[GGA-PBEsol] cubic W [Im3̄m], randomly distributed Zr_W substitutional defects, 12.0 defects per 100 lattice sites: density of states at the Fermi level = 0.41 states/(eV atom)
[PBEsol on rescaled r2SCAN geometries] trigonal NTa₂ [P3̄m1], suspended 0.82 nm diameter [101̄0]-oriented nanowire, 21-atom Ta₁₄N₇ repeat unit: density of states at the Fermi level = 0.818 states/(eV atom)
[GGA-PBEsol] tetragonal Al₃Ru₂ [I4/mmm], disorder due to antisite defects, degree of long-range order 0.90 on a scale from 0 (random) to 1 (ordered), ferromagnetic initial guess (remark: relaxed without spin): density of states at the Fermi level = 0.34 states/(eV atom), energy above the perfect crystal = 0.082 eV/atom
[r2SCAN on PBEsol geometries] cubic Ir [Fm3̄m], randomly distributed Ta_Ir substitutional defects, 12.0 defects per 100 lattice sites: density of states at the Fermi level = 0.76 states/(eV atom)
[r²SCAN] cubic AlOs [Pm3̄m], suspended 1.21 nm diameter [110]-oriented nanowire, 36-atom Al₁₈Os₁₈ repeat unit (remark: magnetic here, unlike the bulk, perhaps spuriously; functionals differ widely on its moments): density of states at the Fermi level = 0.476 states/(eV atom)
[LDA on PBEsol geometries] Al [Fm-3m], randomly placed Pt atoms on Al sites, 2.9 per 100 lattice sites: density of states at the Fermi level = 0.41 states/(eV atom)